| Formula | Symmetry | System | Theory | Nearest-neighbour distance d<sub>NN</sub> of Mo (neighbour: N), charge -1 [Å] |
|---|---|---|---|---|
| ScAl7N8 | Cm | interstitial Mo, an ordered alloy | r²SCAN | 2.19 |